Computed values

When a free-standing ZrO2 slab (parent phase: polar orthorhombic Pca21, orientation: (101), cation layers: 8) (polar axis ∥ c, double-sided HF adsorption at 1 per 37 Å² per face) is calculated with r²SCAN+rVV10 (remark: not checked against measurements; it may have no barrier to the lower form; only metastable), the average bond length in cation layer 7 from the positive polar surface is 2.130 Å and the average bond length in cation layer 8 from the positive polar surface is 2.073 Å.
We ran r²SCAN+rVV10 on an unsupported (001) nanosheet comprising 8 cationic layers of t-Hf0.5Zr0.5O2 (P42/nmc) (indexed using lattice parameters 3.6, 3.6 and 5.2 Å, Hf planes alternating with Zr planes, 2 exchange(s) of type O → 2 F per 26 Å² on each of the two surfaces) (remark: not checked against measurements; it may have no barrier to the lower form; only metastable) and found that its bond length averaged over cation layer 7 counting inward from the surface with the higher vacuum level E_vac is 2.154 Å and its bond length averaged over cation layer 8 counting inward from the surface with the higher vacuum level E_vac is 2.084 Å.
We ran r²SCAN+rVV10 on an unsupported (112) nanosheet comprising 8 cationic layers of t-HfO2 (P42/nmc) (indexed with a = 3.6 Å, b = 3.6 Å, c = 5.2 Å, 3 × (O → 2 F) per 36 Å² surface cell on each side) (remark: not checked against measurements; it may have no barrier to the lower form; only metastable) and found that its bond length averaged over cation layer 7 counting inward from the surface with the higher vacuum level E_vac is 2.130 Å and its bond length averaged over cation layer 8 counting inward from the surface with the higher vacuum level E_vac is 2.051 Å.